Relaxed structures from a DFT study of CO adsorbed on Si(111), with one F on each top Si atom

They can include metastable forms and reference structures, such as a clean host or a free molecule. Learned potentials proposed many of the starting structures, and made any amorphous part.

A slab (CF9H9OSi54), relaxed in r2SCAN+rVV10 with the first 27 atoms held:
74
Lattice="11.531 0 0 -5.7655 9.9862 0 0 0 27" pbc="T T F"
H 1.922 1.11 5
H 5.766 1.11 5
H 9.609 1.11 5
H 0 4.438 5
H 3.844 4.438 5
H 7.687 4.438 5
H -1.922 7.767 5
H 1.922 7.767 5
H 5.766 7.767 5
Si 1.922 1.11 6.495
Si 5.766 1.11 6.495
Si 9.609 1.11 6.495
Si 0 4.438 6.495
Si 3.844 4.438 6.495
Si 7.687 4.438 6.495
Si -1.922 7.767 6.495
Si 1.922 7.767 6.495
Si 5.766 7.767 6.495
Si 0 0 7.28
Si 3.844 0 7.28
Si 7.687 0 7.28
Si -1.922 3.329 7.28
Si 1.922 3.329 7.28
Si 5.766 3.329 7.28
Si -3.844 6.657 7.28
Si 0 6.657 7.28
Si 3.844 6.657 7.28
Si 0 0 9.627
Si 3.844 0 9.628
Si 7.688 0 9.628
Si -1.922 3.329 9.628
Si 1.923 3.329 9.628
Si 5.766 3.329 9.628
Si -3.843 6.657 9.628
Si 0 6.657 9.628
Si 3.844 6.657 9.628
Si 0.001 2.218 10.412
Si 3.845 2.219 10.414
Si 7.688 2.219 10.415
Si -1.921 5.548 10.416
Si 1.923 5.548 10.414
Si 5.767 5.547 10.415
Si -3.843 8.876 10.411
Si 0.001 8.876 10.414
Si 3.844 8.876 10.414
Si 0 2.218 12.766
Si 3.844 2.219 12.769
Si 7.688 2.219 12.77
Si -1.921 5.548 12.772
Si 1.923 5.548 12.769
Si 5.766 5.548 12.771
Si -3.845 8.877 12.765
Si 0.001 8.877 12.769
Si 3.844 8.876 12.769
Si 1.923 1.109 13.525
Si 5.766 1.109 13.527
Si 9.61 1.109 13.527
Si 0.002 4.436 13.524
Si 3.844 4.438 13.527
Si 7.688 4.438 13.53
Si -1.923 7.769 13.523
Si 1.923 7.767 13.528
Si 5.766 7.767 13.527
F 1.922 1.108 15.128
F 5.765 1.107 15.13
F 9.614 1.109 15.129
F 0.007 4.428 15.127
F 3.843 4.436 15.13
F 7.689 4.437 15.131
F -1.929 7.778 15.126
F 1.926 7.767 15.13
F 5.769 7.769 15.129
O -0.083 6.641 17.408
C -1.04 6.076 17.592

A slab (CF9H9OSi54), relaxed in r2SCAN+rVV10 with the first 27 atoms held:
74
Lattice="11.531 0 0 -5.7655 9.9862 0 0 0 27" pbc="T T F"
H 1.922 1.11 5
H 5.766 1.11 5
H 9.609 1.11 5
H 0 4.438 5
H 3.844 4.438 5
H 7.687 4.438 5
H -1.922 7.767 5
H 1.922 7.767 5
H 5.766 7.767 5
Si 1.922 1.11 6.495
Si 5.766 1.11 6.495
Si 9.609 1.11 6.495
Si 0 4.438 6.495
Si 3.844 4.438 6.495
Si 7.687 4.438 6.495
Si -1.922 7.767 6.495
Si 1.922 7.767 6.495
Si 5.766 7.767 6.495
Si 0 0 7.28
Si 3.844 0 7.28
Si 7.687 0 7.28
Si -1.922 3.329 7.28
Si 1.922 3.329 7.28
Si 5.766 3.329 7.28
Si -3.844 6.657 7.28
Si 0 6.657 7.28
Si 3.844 6.657 7.28
Si 0.001 0 9.628
Si 3.845 0 9.628
Si 7.688 0 9.628
Si -1.921 3.33 9.628
Si 1.923 3.329 9.629
Si 5.766 3.329 9.629
Si -3.843 6.657 9.628
Si 0.001 6.657 9.628
Si 3.845 6.657 9.628
Si 0.001 2.219 10.413
Si 3.845 2.219 10.417
Si 7.689 2.219 10.412
Si -1.92 5.548 10.415
Si 1.923 5.547 10.415
Si 5.767 5.547 10.415
Si -3.842 8.876 10.413
Si 0.002 8.876 10.412
Si 3.845 8.876 10.414
Si 0 2.22 12.767
Si 3.845 2.219 12.775
Si 7.69 2.22 12.766
Si -1.921 5.549 12.771
Si 1.923 5.548 12.77
Si 5.767 5.548 12.77
Si -3.843 8.876 12.767
Si 0.002 8.876 12.767
Si 3.845 8.876 12.769
Si 1.921 1.108 13.524
Si 5.771 1.108 13.523
Si 9.611 1.109 13.526
Si 0.002 4.438 13.528
Si 3.846 4.439 13.53
Si 7.689 4.438 13.527
Si -1.92 7.769 13.528
Si 1.924 7.767 13.527
Si 5.768 7.767 13.527
F 1.912 1.102 15.128
F 5.785 1.102 15.126
F 9.611 1.11 15.128
F 0.002 4.435 15.13
F 3.846 4.444 15.132
F 7.69 4.434 15.13
F -1.919 7.775 15.13
F 1.923 7.769 15.129
F 5.769 7.769 15.129
C 3.873 1.561 17.508
O 3.869 0.437 17.578

A slab (CF9H9OSi54), relaxed in r2SCAN+rVV10 with the first 27 atoms held:
74
Lattice="11.531 0 0 -5.7655 9.9862 0 0 0 27" pbc="T T F"
H 1.922 1.11 5
H 5.766 1.11 5
H 9.609 1.11 5
H 0 4.438 5
H 3.844 4.438 5
H 7.687 4.438 5
H -1.922 7.767 5
H 1.922 7.767 5
H 5.766 7.767 5
Si 1.922 1.11 6.495
Si 5.766 1.11 6.495
Si 9.609 1.11 6.495
Si 0 4.438 6.495
Si 3.844 4.438 6.495
Si 7.687 4.438 6.495
Si -1.922 7.767 6.495
Si 1.922 7.767 6.495
Si 5.766 7.767 6.495
Si 0 0 7.28
Si 3.844 0 7.28
Si 7.687 0 7.28
Si -1.922 3.329 7.28
Si 1.922 3.329 7.28
Si 5.766 3.329 7.28
Si -3.844 6.657 7.28
Si 0 6.657 7.28
Si 3.844 6.657 7.28
Si 0 0 9.628
Si 3.844 0 9.627
Si 7.688 0 9.628
Si -1.921 3.328 9.628
Si 1.922 3.328 9.628
Si 5.766 3.328 9.628
Si -3.843 6.657 9.628
Si 0.001 6.657 9.628
Si 3.844 6.657 9.628
Si 0.001 2.218 10.415
Si 3.845 2.219 10.414
Si 7.689 2.218 10.415
Si -1.921 5.547 10.414
Si 1.923 5.547 10.414
Si 5.767 5.547 10.414
Si -3.842 8.876 10.412
Si 0.001 8.876 10.412
Si 3.845 8.876 10.415
Si 0 2.218 12.77
Si 3.845 2.219 12.768
Si 7.688 2.218 12.77
Si -1.921 5.547 12.769
Si 1.923 5.546 12.769
Si 5.766 5.546 12.769
Si -3.842 8.877 12.766
Si 0 8.877 12.766
Si 3.844 8.876 12.771
Si 1.924 1.109 13.527
Si 5.766 1.109 13.527
Si 9.611 1.109 13.529
Si 0.001 4.438 13.527
Si 3.845 4.437 13.528
Si 7.689 4.438 13.527
Si -1.92 7.766 13.525
Si 1.921 7.766 13.523
Si 5.77 7.766 13.523
F 1.925 1.106 15.129
F 5.766 1.106 15.129
F 9.611 1.108 15.131
F 0.002 4.439 15.13
F 3.846 4.434 15.129
F 7.689 4.439 15.13
F -1.92 7.767 15.128
F 1.913 7.766 15.127
F 5.779 7.767 15.127
O 3.85 6.704 17.402
C 3.85 7.814 17.593
